1. rhombohedral Li2SrZn2Si2 (space group R-3m, No. 166): r2SCAN, from the optical spectrum plasma frequency of the conduction electrons 2.92 eV
2. hexagonal Ca3SbBO3 (space group P6_3/mmc, No. 194): r2SCAN+rVV10 r2SCAN Boltzmann-transport lattice thermal conductivity κl along the best-conducting direction at 300 K 3.49 W/mK
3. tetragonal Cr3MnAl2 (space group P4/mmm, No. 123), double counting: fixed, bands: r2scan, kelvin: 600: r2SCAN+DMFT at 600 K with a fixed double counting, paramagnetic, with an assumed rate for phonons DMFT-calculated specific electrical resistance at 600 K 125 micro-ohm cm, thermopower at 600 K from DMFT -6.9 uV/K
4. orthorhombic CdPt3O6 (space group Cmmm, No. 65): r2SCAN+U crystal density 11.23 g/cm3
5. hexagonal Nb2Fe3Co(11-20) slab (space group P6_3/mmc, No. 194): r2SCAN surface energy γ 2.70 J m⁻²
6. MnFe2Co3 (space group P-3m1): r2SCAN magnetization M 2.33 μB per atom
7. CaCuGe2O6 (space group C2/c): r2SCAN+U (remark: without LO-TO splitting) maximum zone-center phonon frequency (no LO-TO splitting) 844 1/cm
8. triclinic Sr2Fe3O8 (space group P-1, No. 2): r2SCAN bulk modulus B0 99 GPa
9. monoclinic Hf3Zr2Si4 (space group P2_1/c, No. 14): r2SCAN, Reuss's bound at 300 K bulk modulus (Reuss bound) at 300 K calculated with r²SCAN 144.0 GPa
10. tetragonal Al2SbP (space group I-42d, No. 122): r2SCAN, Reuss's bound at 300 K bulk modulus (Reuss bound) at 300 K calculated with r²SCAN 69.5 GPa
11. orthorhombic CaNi3Zn2 (space group Cmmm, No. 65), spin-orbit: if heavy: r2SCAN line resistivity at 8 nm linewidth and 300 K (square cross-section, r2SCAN with any spin-orbit coupling correction) 25.6 micro-ohm cm
12. Mg(ClO4)2 (space group P21/c): r2SCAN G 22 GPa, Young modulus 55 GPa
13. tetragonal Y2SiTe (space group I4_1/amd, No. 141): r2SCAN cell volume per atom 27.5 A^3/atom
14. monoclinic Mg2Cd2TeSe3 (space group Cm, No. 8): r2SCAN+rVV10 crystal density 4.62 g/cm3, decomposition energy (negative if stable) 40 meV/atom, cohesive energy Ec 3.12 eV atom⁻¹
15. hexagonal Sc4SbTe3 (space group P6_3/mmc, No. 194): r2SCAN+rVV10 bulk modulus B0 71 GPa
16. orthorhombic BaMg5In2 (space group Immm, No. 71): r2SCAN crystal density 3.67 g/cm3, decomposition energy (negative if stable) 12 meV/atom, cohesive energy Ec 2.17 eV atom⁻¹, density of states at the Fermi energy 0.36 per eV per atom
17. Zr3PtC (space group Cmcm): r2SCAN G 80 GPa, Young modulus 207 GPa
18. chalcopyrite BeSnAs2 (space group I-42d): r2SCANh computed band gap 1.45 eV
19. tetragonal Sr2AlSbO6(110) slab (space group I4/m, No. 87): r2SCAN+rVV10 surface energy γ 1.62 J m⁻²
20. Mg2SiSe4 (space group Pnma): HSE06 computed minimum direct band gap 3.08 eV, crystal density 3.97 g/cm3, decomposition energy (negative if stable) -9 meV/atom
21. Sc4SiS2 (space group Cmc21): r2SCAN crystal density 3.33 g/cm3, decomposition energy (negative if stable) 32 meV/atom, cohesive energy Ec 5.30 eV atom⁻¹, density of states at the Fermi energy 0.66 per eV per atom
22. Pr5Bi4Te (space group I4/m): r2SCAN minimum plasma energy over polarizations 3.03 eV, second-highest principal plasma energy divided by the highest 0.98, flat-surface solar absorptance 61 %, T_vis (daylight, 10 nm thick film) 34 %, quasi-static Q_LSPR (−ε1/ε2) at 633 nm 0.00, spectral reflectance at 633 nm 40 %
23. orthorhombic Sc3O4Cl (space group Cmcm, No. 63): r2SCAN magnetization M 0.00 μB per atom
24. V3GeC (space group Cmcm): r2SCAN line resistivity at 8 nm linewidth and 300 K (square cross-section, r2SCAN with any spin-orbit coupling correction) 36.8 micro-ohm cm, Drude momentum relaxation time of electrons at 300 K in r2SCAN, with any spin-orbit coupling correction included 9.9 fs, ρph(77 K) from Ziman's formula (r2SCAN, with any SOC correction) 5.20 micro-ohm cm, Drude plasma frequency from r2SCAN, SOC-corrected where applicable 3.10 eV, phonon-limited (1/ρ)(dρ/dT) at T = 300 K 0.408 % per K, resistivity along the most resistive direction divided by that along the least resistive (r²SCAN, any spin-orbit correction included) 2.77